Computed values

Measurements on Mg2Ge (Fm-3m) find a Debye temperature of 363 K. Within HSE06, antifluorite Mg2Ge in Fm-3m, no. 225 is found to have a Debye characteristic temperature of 461 K. Ce3Pd3Bi4 in I-43d, no. 220 was studied in optB86b-vdW, where its longitudinal acoustic velocity (vL) equals 3.53 km s⁻¹, its transverse sound velocity vt equals 1.85 km s⁻¹ and its Debye characteristic temperature equals 212 K.